{"formula": "O3 W1", "sg": "P-421m", "case": "V_W^{0}, tungsten-rich, 32 atoms/cell", "xc": "r2SCAN meta-GGA", "remark": "doubtful: it includes the strain energy of another functional's geometry", "defect formation enthalpy ΔH_f [eV]": 13.40}
{"formula": "wurtzite AlP", "case": "P_Al^{0}, phosphorus-rich, 48 atoms/cell", "xc": "GGA-PBE", "remark": "doubtful: it includes the strain energy of another functional's geometry", "defect formation enthalpy ΔH_f [eV]": 1.61}
{"formula": "Mg4ZnO5", "sg": "C2/m", "case": "neutral Zn-on-Mg antisite (site 2 of 2), 30-atom cell, from the pure elements", "xc": "r2SCAN meta-GGA", "defect formation enthalpy ΔH_f [eV]": 2.96}
{"formula": "Ge3Si13", "sg": "Cm", "case": "neutral Si vacancy (site 12 of 13), 32-atom cell, Ge-rich", "xc": "GGA-PBE", "remark": "doubtful: it includes the strain energy of another functional's geometry", "defect formation enthalpy ΔH_f [eV]": 2.85}
{"formula": "O5 Ta2", "sg": "Cm", "case": "V_O^{0} (site 11 of 11), tantalum-rich, 42 atoms/cell", "xc": "GGA-PBEsol", "defect formation enthalpy ΔH_f [eV]": 0.61}
{"formula": "ordered In0.5Al0.5N", "sg": "R-3m", "case": "In_Al^{0}, 28-atom supercell, referenced to the pure elements", "xc": "WC", "remark": "doubtful: it includes the strain energy of another functional's geometry", "defect formation enthalpy ΔH_f [eV]": 3.61}
{"formula": "ordered Ga0.75Al0.25N", "sg": "P3m1", "case": "V_N^{0} (site 4 of 4), 32-atom supercell, referenced to the pure elements", "xc": "GGA-PBE", "defect formation enthalpy ΔH_f [eV]": 3.64}
{"formula": "Ge1 N4 Si2", "sg": "P21/m", "case": "V_N^{0} (site 2 of 4), 28-atom supercell, referenced to the pure elements", "xc": "MACE-MPA-0+D3(BJ) (machine-learned potential)", "defect formation enthalpy ΔH_f [eV]": 4.06}
{"formula": "CsCl-type CsH", "case": "V_H^{0}, hydrogen-rich, 32 atoms/cell", "xc": "PET-OMat-S (machine-learned potential)", "defect formation enthalpy ΔH_f [eV]": 0.73}
{"formula": "Si2GeSn", "sg": "P-4m2", "case": "neutral Li interstitial, 32-atom cell, from the pure elements", "xc": "r2SCAN meta-GGA", "remark": "doubtful: it includes the strain energy of another functional's geometry", "defect formation enthalpy ΔH_f [eV]": 0.27}
{"formula": "NaCl-type HfC", "case": "B_i^{0}, hafnium-rich, 32 atoms/cell", "xc": "r2SCAN meta-GGA", "defect formation enthalpy ΔH_f [eV]": 2.93}
{"formula": "Bi1 Se2 Tl1", "sg": "R-3m", "case": "V_Se^{0}, 28-atom supercell, referenced to the pure elements", "xc": "PET-OMat-S (machine-learned potential)", "defect formation enthalpy ΔH_f [eV]": 1.88}
{"formula": "HfZrCN", "sg": "R3m", "case": "neutral Hf vacancy, 28-atom cell, from the pure elements", "xc": "GGA-PBEsol", "defect formation enthalpy ΔH_f [eV]": 6.03}
{"formula": "Pt2 Th1", "sg": "Fd-3m", "case": "Th_Pt^{0}, platinum-rich, 24 atoms/cell", "xc": "GGA-PBEsol", "defect formation enthalpy ΔH_f [eV]": 5.70}
{"formula": "ordered CdTe0.5Se0.5", "sg": "P-4m2", "case": "V_Se^{0}, 32-atom supercell, referenced to the pure elements", "xc": "GGA-PBE", "defect formation enthalpy ΔH_f [eV]": 2.50}
{"formula": "Al4 Co1 Ni1 Rh2", "sg": "P4/mmm", "case": "Al_Co^{0}, 32-atom supercell, referenced to the pure elements", "xc": "GGA-PBEsol", "defect formation enthalpy ΔH_f [eV]": 1.49}
{"formula": "β-InSe", "sg": "P63/mmc", "case": "neutral Se interstitial, under -4.5% of biaxial strain in the (0001) plane, 32-atom cell, In-rich", "xc": "DFT-LDA", "remark": "doubtful: it includes the strain energy of another functional's geometry", "defect formation enthalpy ΔH_f [eV]": 1.23}
{"formula": "C1 Si1", "sg": "I-4m2", "case": "V_C^{0}, in-plane strain: -1.2% biaxial, plane: (001), cell size: 32 atoms, μ_Si at the Si-rich limit", "xc": "MACE-MPA-0 (machine-learned potential)", "defect formation enthalpy ΔH_f [eV]": 2.55}
{"formula": "Al6 Cu1", "sg": "C2/m", "case": "O_i^{0}, copper-rich, 28 atoms/cell", "xc": "DFT-LDA", "remark": "doubtful: it includes the strain energy of another functional's geometry", "defect formation enthalpy ΔH_f [eV]": -4.21}
{"formula": "Cl6 Li2 Re1", "case": "Re_Li^{0} in a sheet, 36-atom supercell, referenced to the pure elements", "xc": "PET-OMat-S (machine-learned potential)", "defect formation enthalpy ΔH_f [eV]": 5.99}
{"formula": "cristobalite-type BAsO4", "sg": "I-4", "case": "neutral O vacancy, 30-atom cell, from the pure elements", "xc": "MACE-MPA-0+D3(BJ) (machine-learned potential)", "defect formation enthalpy ΔH_f [eV]": 2.66}
{"formula": "Pt", "case": "N_i^{0}, 27-atom supercell, referenced to the pure elements", "xc": "r2SCAN meta-GGA", "remark": "doubtful: it includes the strain energy of another functional's geometry", "defect formation enthalpy ΔH_f [eV]": 2.77}
{"formula": "Co3 Mo1 Rh3 Ti1", "sg": "P4mm", "case": "V_Mo^{0}, 32-atom supercell, referenced to the pure elements", "xc": "r2SCAN meta-GGA", "remark": "doubtful: it includes the strain energy of another functional's geometry", "defect formation enthalpy ΔH_f [eV]": 1.47}
{"formula": "AlCu", "sg": "R-3m", "case": "neutral Cu-on-Al antisite, 32-atom cell, Al-rich", "xc": "GGA-PBE", "defect formation enthalpy ΔH_f [eV]": 0.29}